DFT results

formula & space group & system & theory & remark & result & expt. \\
\hline
monoclinic Sr$_{2}$LaTaO$_{6}$ & C2/m, monoclinic & - & r2SCAN+D3(BJ) & - & mean electron effective mass 0.79 m_e & - \\
WPt2Se4Te2 & C2/m & - & r2SCAN+rVV10 & - & formation energy -0.19 eV/atom & - \\
monoclinic Ca$_{2}$MgTeO$_{6}$ & C2/m, monoclinic & - & SevenNet-0+D3(BJ) (machine-learned potential) & - & bulk modulus 130 GPa & - \\
cubic Hf$_{2}$RuAu & Fm$\bar{3}$m, cubic & - & SevenNet-l3i5 (machine-learned potential) & - & shear modulus (Hill average) 8.12 GPa; Young's modulus (Hill average) 23.96 GPa; elastic constant C11 167.8 GPa; elastic constant C12 167.3 GPa; elastic constant C44 25.87 GPa; Poisson's ratio (Hill average) 0.476 & - \\
Sc2AuAg & P4/mmm & - & r²SCAN & - & density 8.352 g/cm³; mean distance to the nearest neighbour 2.934 Å; lattice constant a 3.383 Å; lattice constant c 6.860 Å; mean distance from the Au site to its 8 nearest neighbours 2.924 Å & - \\
CrIr3 & Pm-3m & - & r²SCAN & - & lattice constant a 3.806 Å; density 18.94 g/cm³; mean distance to the nearest neighbour 2.691 Å & a = 3.801 Å (α', ordered Cu3Au type) \\
monoclinic CdMg$_{3}$S$_{2}$Te$_{2}$ & Pm, monoclinic & (001) in-plane biaxial strain of +1.5% & GGA-PBEsol & - & theoretical band gap 0.95 eV & - \\
cubic CrO$_{2}$ & Pa$\bar{3}$, cubic & - & HISS & doubtful & theoretical band gap 1.62 eV & - \\